Computed values

Within r2SCAN, AlFe<sub>8</sub>(001) surface (space group I4/mmm, No. 139) is found to have a workfunction of 3.8 eV.
Ir<sub>3</sub>Si(101) surface (space group I4/mcm, No. 140) was studied in r2SCAN, where its workfunction equals 5.1 eV.